| formula | case | theory | remark | result |
|---|---|---|---|---|
| dissociation of adsorbed O3 into adsorbed O2 and O on CH2CHCH2-precovered Rh(211) (2.8 CH2CHCH2 per nm²) | 1.07 nm² cell | harmonic transition-state theory on rev-vdW-DF2 | this method missed its lab check on clean surfaces' barriers; the layer rearranges into a higher form than its reference, and a lower one may exist; no saddle, as the path falls straight to the products | log10 of the backward rate constant in site⁻¹ s⁻¹ at 300 °C and unit coverages -8.5; log10 of the reactive sticking coefficient at 300 °C, neglecting site blocking by the layer 0.0 |
| reaction Zr(N(CH3)2)3(Cp)* → Zr(CH3NCH2)(N(CH3)2)2(Cp)* + H* on Al-terminated D023-ZrAl3(110) | - | harmonic transition-state theory on RPBE//rev-vdW-DF2 | - | log10 of the backward rate constant in site⁻¹ s⁻¹ at 300 °C and unit coverages 1.9; base-10 logarithm of the reactive sticking coefficient at 300 °C -22.6 |
| the reaction Hf(NH3)Br2* → Hf(NH3)Br* + Br* on Hf/N-terminated HfN(100) | - | harmonic transition-state theory on rev-vdW-DF2 | this method missed its lab check on barriers; a lower minimum than the products' lies just after the saddle | log10 of the backward rate constant in site⁻¹ s⁻¹ at 300 °C and unit coverages 11.9 |
| reaction Ir(cod)(Cp)* + O* → Ir(Cp)* + cyclo[CH(O)CH2CH2CHCHCH2CH2CH]* on Ir(211) | cod: 1,5-cyclooctadiene | harmonic transition-state theory on RPBE//rev-vdW-DF2 | the saddle is only one stage's, and another may be higher; the barrier may be far too high, as the path may not begin at the reactant's lowest pose; DFT didn't follow the whole path | log10 of the backward rate constant in site⁻¹ s⁻¹ at 300 °C and unit coverages -25.8 |
| reaction of adsorbed Al(CH3)3Cl with adsorbed NiCl to form adsorbed Al(CH3)2Cl and Ni(CH3)Cl on Ni(111) | - | harmonic transition-state theory on optB88-vdW//rev-vdW-DF2 | the same calculation in rev-vdW-DF2 missed its lab check on barriers; a bond is so stretched that an adsorbate may be little more than its pieces; a pose with a barely broken bond is lower; the path may rise further; the path may not begin at the reactant's pose; only an estimate, as no saddle converged | log10 of the backward rate constant in site⁻¹ s⁻¹ at 300 °C and unit coverages 5.5 |
| elementary step AlH(CH3)2* → Al(CH3)2* + H* on Al3Ti(110) (Al termination) with N(CH3)2 pre-adsorbed at 3.6 per nm² | 1.4 nm² cell | harmonic transition-state theory on RPBE//rev-vdW-DF2 | the layer rearranges into a higher form than its reference, and a lower one may exist; an adsorbed state may be short-lived; only an estimate, as no saddle converged | log10 of the backward rate constant in site⁻¹ s⁻¹ at 300 °C and unit coverages 11.9 |
| reaction of adsorbed Al(CH3)3 with adsorbed WOF4 to form adsorbed Al(CH3)3F and WOF3 on W(110) | - | harmonic transition-state theory on RPBE//rev-vdW-DF2 | a pose with a barely broken bond is lower; further bonds break past the saddle | log10 of the backward rate constant in site⁻¹ s⁻¹ at 300 °C and unit coverages 2.9 |
| Si3H8* → SiH3SiH2* + SiH3* on Cl-precovered (6.9 nm⁻²) Ni/Si-terminated NiSi(111) | 1.16 nm² cell | harmonic transition-state theory on rev-vdW-DF2 | this method missed its lab check on clean surfaces' barriers | log10 of the backward rate constant in site⁻¹ s⁻¹ at 300 °C and unit coverages -10.3; log10 of the reactive sticking coefficient at 300 °C, neglecting site blocking by the layer -18.8 |
| reaction TaCp2* → Ta(cyclo[CCHCHCHCH])(Cp)* + H* on N-terminated ε-TaN(10-11) | - | harmonic transition-state theory on RPBE//rev-vdW-DF2 | an adsorbate's ring lies on the surface, and has nearly left its metal; the barrier may be too low, as DFT didn't follow the whole path; the barrier may be far too high, as the path may not begin at the reactant's lowest pose | log10 of the backward rate constant in site⁻¹ s⁻¹ at 300 °C and unit coverages -1.6 |
| the reaction WCl* → W* + Cl* on Si-terminated tetragonal WSi2(112) precovered with 12.1 Si per nm² | 1.24 nm² cell | harmonic transition-state theory on rev-vdW-DF2 | this method missed its lab check on clean surfaces' barriers; the surface itself rearranges; the layer rearranges into a higher form than its reference, and a lower one may exist | log10 of the backward rate constant in site⁻¹ s⁻¹ at 300 °C and unit coverages 6.6 |
| dissociation of adsorbed CH2C into adsorbed CH2 and adsorbed carbon on the Si-terminated HfSi(210) surface (axis setting b < c < a) | - | harmonic transition-state theory on r2SCAN+rVV10//rev-vdW-DF2 | the same calculation in rev-vdW-DF2 missed its lab check on barriers; the surface itself rearranges | log10 of the backward rate constant in site⁻¹ s⁻¹ at 300 °C and unit coverages -0.6 |
| the reaction H2* → 2 H* on Ru/Si-terminated CsCl-type RuSi(110) precovered with 14.4 Si per nm² | 0.97 nm² cell | harmonic transition-state theory on rev-vdW-DF2 | this method missed its lab check on clean surfaces' barriers; the surface itself rearranges | log10 of the backward rate constant in site⁻¹ s⁻¹ at 300 °C and unit coverages 2.1 |
| Ti(CH3CH(CH2)O)* → Ti* + CH3CH(CH2)O* on Ti5Si3(0001) (mixed Si/Ti termination) | - | harmonic transition-state theory on RPBE//rev-vdW-DF2 | the program warned about an electronic state; the barrier may be too low, as DFT didn't follow the whole path | log10 of the backward rate constant in site⁻¹ s⁻¹ at 300 °C and unit coverages 6.6 |
| bond-breaking step BH3* → BH2* + H* on fluorine-precovered molybdenum (321), 10.8 F nm⁻² | 1.11 nm² cell | harmonic transition-state theory on rev-vdW-DF2 | this method missed its lab check on clean surfaces' barriers | log10 of the backward rate constant in site⁻¹ s⁻¹ at 300 °C and unit coverages 10.8 |
| decomposition of CH4* to CH3* + H* on Co/Si-terminated CoSi(100) preloaded with 6.8 CH3/nm² | 1.17 nm² cell | harmonic transition-state theory on r2SCAN+rVV10//rev-vdW-DF2 | the same calculation in rev-vdW-DF2 missed its lab check on clean surfaces' barriers; the layer rearranges into a higher form than its reference, and a lower one may exist; the slab's lower magnetic state isn't used | log10 of the backward rate constant in site⁻¹ s⁻¹ at 300 °C and unit coverages 11.4 |
| the reaction SiClI* → SiCl* + I* on Sc/Si-terminated ScSi(010) (axes c < a < b) | - | harmonic transition-state theory on optB88-vdW//rev-vdW-DF2 | the same calculation in rev-vdW-DF2 missed its lab check on barriers; a bond is so stretched that an adsorbate may be little more than its pieces | log10 of the backward rate constant in site⁻¹ s⁻¹ at 300 °C and unit coverages -2.5 |